Simulation summary

Q: What does HSE06 give for monoclinic Fe2NbTe3 (P2_1/m, monoclinic)?
A: The magnetic moment is 0.80 Bohr magnetons per atom.